1. NaRhS2 in P-3m1, -1% uniaxial strain along [11-20]: r2SCAN+D3(BJ)-ATM volume 17.4 Å³/atom
2. C1 Si5 in No. 119: GGA-PBEsol (remark: without LO-TO splitting) highest zone-center phonon 587 cm-1
3. Hf2SnSe6 in P-3m1, +1% biaxial strain in the (0001) plane: r2SCAN+D3(BJ) volume 26.0 Å³/atom
4. O6 Sn1 Sr2 Ti1 in No. 87: r²SCAN formation energy -2.96 eV/atom